DFT results

r2SCAN+U predicts that Mn1 Na2 O4 (space group Fd-3m) has a volumetric mass density of 3.21 g/cm^3, an energy above the convex hull of competing phases of 92 meV per atom and an electronic density of states at the Fermi level N(E_F) of 0.20 per eV per atom.

r2SCAN+rVV10 predicts that Br6 Se2 Zr3 (space group P-3m1) has a volumetric mass density of 4.94 g/cm^3, an energy above the convex hull of competing phases of 19 meV per atom, an atomization energy per atom of 4.50 eV per atom and an electronic density of states at the Fermi level N(E_F) of 0.47 per eV per atom.

r2SCAN+rVV10 gives Ho1 Lu1 S3 (space group R3) a volumetric mass density of 5.79 g/cm^3.

r²SCAN gives K1 Li1 O6 V2 (space group C2/c) a volumetric mass density of 2.93 g/cm^3, an energy above the convex hull of competing phases of 9 meV per atom and an atomization energy per atom of 5.42 eV per atom.

r2SCAN+D4 predicts that Cl10 H6 N2 Si2 (space group P1) has a volumetric mass density of 1.76 g/cm^3 and an energy above the convex hull of competing phases of 139 meV per atom.

PBE predicts that NbO (space group P63/mmc) has a volumetric mass density of 8.23 g/cm^3, an energy above the convex hull of competing phases of 385 meV per atom, an atomization energy per atom of 6.69 eV per atom and an electronic density of states at the Fermi level N(E_F) of 0.47 per eV per atom. Experimentally, NbO (Pm-3m) has a cohesive energy of 7.3 eV per atom (heat of atomization of crystalline solid). Experimentally, NbO (fcc, Pm-3m) has a density of 7.26 g/cm³.

r²SCAN gives Fe9 Si4 Ti3 (space group R-3m) a volumetric mass density of 7.09 g/cm^3, an energy above the convex hull of competing phases of 26 meV per atom, an atomization energy per atom of 5.09 eV per atom and an electronic density of states at the Fermi level N(E_F) of 0.11 per eV per atom.

r2SCAN+rVV10 predicts that S4 Sn1 Zn2 (space group I-42m) has a volumetric mass density of 4.07 g/cm^3, an energy above the convex hull of competing phases of 49 meV per atom and an atomization energy per atom of 3.46 eV per atom.

r2SCAN+rVV10 gives Ga1 Sb1 a volumetric mass density of 5.59 g/cm^3, an energy above the convex hull of competing phases of -206 meV per atom and an atomization energy per atom of 3.12 eV per atom. When it is measured, the density is 5.61 g/cm³ (300 K) and the cohesive energy is 580 kJ/mol (zinc blende).

r²SCAN gives Ba1 F6 O1 Sc2 (space group Amm2) a volumetric mass density of 4.22 g/cm^3 and an atomization energy per atom of 5.94 eV per atom.

r²SCAN gives Ge2 Mo2 Sr1 (space group I4/mmm) a volumetric mass density of 7.14 g/cm^3, an energy above the convex hull of competing phases of 153 meV per atom, an atomization energy per atom of 4.40 eV per atom and an electronic density of states at the Fermi level N(E_F) of 0.73 per eV per atom.

PBE gives Ba1 Nb7 O9 (space group P4/mmm) a volumetric mass density of 6.95 g/cm^3, an energy above the convex hull of competing phases of -1 meV per atom, an atomization energy per atom of 6.93 eV per atom and an electronic density of states at the Fermi level N(E_F) of 0.27 per eV per atom.

r2SCAN+U+rVV10 predicts that Cl2 Mo1 (space group P-1) has a volumetric mass density of 3.61 g/cm^3 and an energy above the convex hull of competing phases of 170 meV per atom. As measured, Cl2 Mo1 (Cmce) has a density of 3.71 g/cm³ (298 K).

r²SCAN gives Ag3 O3 Tl1 (space group P2/c) a volumetric mass density of 8.54 g/cm^3, an energy above the convex hull of competing phases of 23 meV per atom, an atomization energy per atom of 3.10 eV per atom and an electronic density of states at the Fermi level N(E_F) of 0.13 per eV per atom.

r2SCAN+rVV10 gives SrAcS2F (space group P4/nmm) a volumetric mass density of 5.65 g/cm^3, an energy above the convex hull of competing phases of 43 meV per atom and an atomization energy per atom of 5.65 eV per atom.

r²SCAN gives wurtzite-derived BeCN2 a volumetric mass density of 3.32 g/cm^3 and an atomization energy per atom of 5.72 eV per atom.

PBE gives Ag3 Gd2 Mg2 Pd1 (space group Pn-3m) a volumetric mass density of 7.66 g/cm^3, an energy above the convex hull of competing phases of 27 meV per atom, an atomization energy per atom of 3.11 eV per atom and an electronic density of states at the Fermi level N(E_F) of 0.71 per eV per atom.

r2SCAN+rVV10 gives Sm1 Zn5 (space group P6/mmm) a volumetric mass density of 7.90 g/cm^3, an energy above the convex hull of competing phases of -10 meV per atom and an electronic density of states at the Fermi level N(E_F) of 0.31 per eV per atom.

r²SCAN predicts that In3 La1 Mg1 Pt1 (space group Cmcm) has a volumetric mass density of 8.14 g/cm^3, an energy above the convex hull of competing phases of 31 meV per atom, an atomization energy per atom of 3.76 eV per atom and an electronic density of states at the Fermi level N(E_F) of 0.32 per eV per atom.

r²SCAN predicts that Na4 O9 P2 Sr2 (space group I4/m) has a volumetric mass density of 3.52 g/cm^3 and an atomization energy per atom of 4.98 eV per atom.

r2SCAN+rVV10 predicts that Al1 Cs1 O6 Ti2 (space group P-1) has a volumetric mass density of 4.22 g/cm^3 and an atomization energy per atom of 6.35 eV per atom.

optB86b-vdW gives Pt2 Te3 (space group R-3m) (no spin) a volumetric mass density of 10.37 g/cm^3 and an electronic density of states at the Fermi level N(E_F) of 0.315 per eV per atom.

r²SCAN predicts that C1 Sc2 Ti2 (space group P-3m1) has a volumetric mass density of 3.75 g/cm^3, an energy above the convex hull of competing phases of 76 meV per atom, an atomization energy per atom of 5.38 eV per atom and an electronic density of states at the Fermi level N(E_F) of 0.63 per eV per atom.

PBE predicts that Se2 Ta1 (space group P6_3/mmc) has a volumetric mass density of 7.53 g/cm^3, an atomization energy per atom of 5.28 eV per atom and an electronic density of states at the Fermi level N(E_F) of 0.90 per eV per atom. Experimentally, it has a density of 8.669 g/cm³ (2H).